Q: What does r²SCAN give for pekovite (SrSi2B2O8)?
A: The distance between the nearest boron and oxygen atoms is 1.45 Å, the distance between the nearest silicon and oxygen atoms is 1.62 Å and the distance between the nearest strontium and oxygen atoms is 2.51 Å.

Task: estimate the r²SCAN+rVV10 result for TlH2SI (space group Pmma).
Answer: distance between the nearest hydrogen and sulfur atoms 1.36 Å, distance between the nearest hydrogen and iodine atoms 2.75 Å and distance between the nearest thallium and sulfur atoms 3.34 Å

Q: What does r²SCAN give for Al10MgO16 (space group R3m)?
A: The distance between the nearest aluminum and oxygen atoms is 1.75 Å and the distance between the nearest magnesium and oxygen atoms is 1.92 Å.

Q: What does r²SCAN+U give for Mo3Ba6O14 (space group P3)?
A: The distance between the nearest molybdenum and oxygen atoms is 1.77 Å and the distance between the nearest barium and oxygen atoms is 2.58 Å.

Task: estimate the r²SCAN result for tetragonal GeP.
Answer: distance between the nearest germanium and phosphorus atoms 2.38 Å

Task: estimate the r²SCAN+rVV10 result for TaTl2NaS4 (space group Pmn2_1).
Answer: distance between the nearest tantalum and sulfur atoms 2.27 Å, distance between the nearest sodium and sulfur atoms 2.73 Å and distance between the nearest thallium and sulfur atoms 2.86 Å

Q: What does r²SCAN give for PtS-type PtO?
A: The distance between the nearest platinum and oxygen atoms is 2.04 Å.

Task: estimate the r²SCAN+U result for MnSi2O5 (space group C2/c).
Answer: distance between the nearest silicon and oxygen atoms 1.62 Å and distance between the nearest manganese and oxygen atoms 2.08 Å

Q: What does r²SCAN give for BaTi4O9 (space group Pmmn)?
A: The distance between the nearest titanium and oxygen atoms is 1.75 Å and the distance between the nearest barium and oxygen atoms is 2.84 Å.

Q: What does r²SCAN+rVV10 give for CdAg2GeTe2Se2 (space group C2)?
A: The distance between the nearest germanium and selenium atoms is 2.39 Å, the distance between the nearest silver and selenium atoms is 2.60 Å, the distance between the nearest germanium and tellurium atoms is 2.61 Å and the distance between the nearest cadmium and selenium atoms is 2.70 Å.

Q: What does r²SCAN give for ReO3-type AlF3?
A: The distance between the nearest aluminum and fluorine atoms is 1.80 Å.

Q: What does r²SCAN+rVV10 give for VMnTe4 (space group P2/m)?
A: The distance between the nearest manganese and tellurium atoms is 2.68 Å and the distance between the nearest vanadium and tellurium atoms is 2.72 Å.